{"formula": "MoN₂F₄", "sg": "P1̄, no. 2", "xc": "N12-SX", "calculated band gap Eg [eV]": 2.1}